Computed values

PBE run on monoclinic ordered Mg0.4Zn0.6S0.2Te0.8 in Cm finished: electron effective mass = 0.13 m₀
r²SCAN run on tetragonal Al1 Ba2 O6 Ta1 in P4/mmm, +3.6% [100]/[001] shear strain (remark: doubtful) finished: electron effective mass = 0.44 m₀
r²SCAN run on YNbO4 in P21 finished: electron effective mass = 1.97 m₀
PBEsol+SOC run on trigonal ordered Hg0.25Mg0.75S0.75Se0.25 in P3m1 finished: electron effective mass = 0.17 m₀
PBE+D3(BJ) run on monoclinic ordered Hf0.5Zr0.5Cl2F2 in P2 (remark: doubtful) finished: electron effective mass = 7.89 m₀
r²SCAN run on 4H-SiC in P6_3mc, uniaxial strain ∥ [1-100]: +2.4% (remark: doubtful: the result may have an error that comes from the set-up or the analysis) finished: electron effective mass = 0.34 m₀; vs experiment: unstrained SiC (4H, P63mc): electron mass = 0.36 m_e (conductivity)
r²SCAN run on monoclinic Nb1 O5 Ta1 in Pm, +1.6% equibiaxial strain in (001) (remark: doubtful) finished: electron effective mass = 0.49 m₀
LDA run on LaScY2O6 in R3 (remark: doubtful) finished: electron effective mass = 0.74 m₀
PBE+D3(BJ) run on tetragonal Al2 La1 Lu1 O6 in I-42m finished: electron effective mass = 0.74 m₀
PBE run on trigonal ordered Sn0.2Si0.8C in P3m1, uniaxial strain ∥ [1-100]: -1% finished: electron effective mass = 0.37 m₀
vdW-DF run on tetragonal In1 N4 Sc2 Y1 in I-4m2 finished: electron effective mass = 0.34 m₀
PBE run on hexagonal Cr1 Mo1 S4 in P-6m2 (remark: doubtful: the gap is so narrow that the bands may be inverted) finished: electron effective mass = 1.24 m₀